Calculated properties

1. the gas-phase dissociative electron attachment e⁻ + InBrI → InI + Br⁻: r2SCAN-D4//ωB97X-D3(BJ) (remark: not checked against measurements) 0 K thermochemical limit for the reaction -1.56 eV
2. Ge(100) (2×1) surface with two H per dimer, one on each dimer atom, reaction Ge-H* + AlMe2(OiPr) → Ge-AlMe(OiPr)* + CH4 (ligand exchange on a hydrogen-ended surface), 1.28 nm² cell: rev-vdW-DF2//r2SCAN+rVV10 (remark: not checked against measurements) activation energy from the adsorbed state 0.89 eV, transition-state energy relative to the separated reactants 0.35 eV, reverse reaction barrier relative to the adsorbed product state 1.55 eV, overall barrier height, largest energy difference between any state and a later, higher one, counting desorption 0.89 eV
3. gaseous Ru(MeCp)(NH2), name: amido(methylcyclopentadienyl)ruthenium: binary-encounter-Bethe (BEB) theory on Hartree-Fock orbitals with an ωB97M-V threshold (remark: not checked against measurements; Hartree-Fock's electronic state may differ from DFT's) total electron ionization cross section at 8 eV 0.231 Å², total electron ionization cross section at 10 eV 0.884 Å², total electron ionization cross section at 12 eV 2.24 Å², total electron ionization cross section at 15 eV 4.44 Å², total electron ionization cross section at 20 eV 8.90 Å², total electron ionization cross section at 30 eV 15.4 Å²
4. gaseous RuCl2(CO)4, name: tetracarbonyldichlororuthenium: binary-encounter-Bethe (BEB) theory on Hartree-Fock orbitals with an ωB97M-V threshold (remark: not checked against measurements; Hartree-Fock's electronic state may differ from DFT's) peak total electron-impact ionisation cross-section 20.6 Å², incident electron energy at maximum ionization cross section 84 eV
5. otherwise Br-covered Si(001)-2×1, reaction SiHCl3(g) → SiHCl2* + Cl* (dissociative adsorption) at the two atoms of one dimer (bare Si and bare Si), 2.36 nm² cell: RPBE//r2SCAN+rVV10 (remark: r2SCAN+rVV10 missed its lab check on barriers) activation energy from the adsorbed state 0.38 eV, transition-state energy relative to the separated reactants 0.75 eV, Ea,rev 1.36 eV, max(Ej − Ei) over all states i and later states j of the reaction path 0.75 eV
6. V_O-2H complex in a-GaZnO with Ga:Zn = 5:1: DD-PBE0 (remark: a learned potential made the glass; not checked against measurements) transition energy E(+2/0), standard deviation over sites 0.25 eV, standard deviation of the (+2/0) charge transition level over sites, after any downhill hop in each charge state 0.30 eV
7. aqueous reaction SiF3-N(SiH3)2 + F⁻ (Si–N cleavage, SiN_x cluster model), 3 further explicit waters, etchant at 1 mol/L, associative path: ωB97M-V/SMD//B3LYP-D4 (remark: this method missed its lab check; no saddle was found, so a constrained structure stands in for it) ΔE_elec of TS1 (Si-F formation) vs. separated reactants -29.4 kJ mol⁻¹
8. Mo3Si [#223], off-center substitutional H at the Si site: PBEsol (remark: not checked against measurements) formation energy relative to the most stable H site in the extreme Mo-rich limit, where a native defect has zero formation energy 0.24 eV, formation energy relative to the most stable H site in the extreme Si-rich limit, where a native defect has zero formation energy 3.03 eV, formation energy relative to the most stable H site, at the midpoint of the chemical potential range 1.63 eV
9. reaction Ru(CH3C(O)CC(CH3)O)* → Ru* + CH3C(O)CC(CH3)O* on Ru/Si-terminated CsCl-type RuSi(110): r2SCAN+rVV10//rev-vdW-DF2 (remark: this method puts whole depositions too far uphill) reaction energy at infinite separation of the adsorbed species 0.51 eV
10. surface decomposition of CHCHCHCHCH* to CHCHCHCCH* + H* on the Si termination of NbSi2(10-12): rev-vdW-DF2 (remark: this method missed its lab check) energy barrier for the surface reaction from the adsorbed initial state 0.75 eV
11. BaNb7O9 [#123], r2SCAN structure: r2SCAN + Boltzmann transport with a constant mean free path (remark: this method missed its lab check; the bands' parts of the mean Hall coefficient nearly cancel, so unequal scattering could change even its sign; so anisotropic that a polycrystal's value can lie far from the mean) apparent charge-carrier density from the modulus of the mean Hall constant at 295 K 4.04 ×10²² cm⁻³, μ_Hall/ℓ (T = 295 K, MFP ℓ in nm) 0.577 cm2/V·s
12. OH-terminated α-cristobalite SiO2(101), 4.9 single SiOH/nm², reaction O-SiH2(NEt2)* + N2O → O-SiH(NEt2)(OH)* + N2 (oxidant's insertion; following O-H* + SiH2(NEt2)2 → O-SiH2(NEt2)* + HNEt2; the grafted Si is bonded to one O of the surface), 1.63 nm² cell: RPBE//r2SCAN+rVV10 (remark: not checked against measurements) activation energy from the adsorbed state 1.99 eV, transition-state energy relative to the separated reactants 2.17 eV, reverse reaction barrier relative to the adsorbed product state 5.73 eV, overall barrier height, largest energy difference between any state and a later, higher one, counting desorption 2.17 eV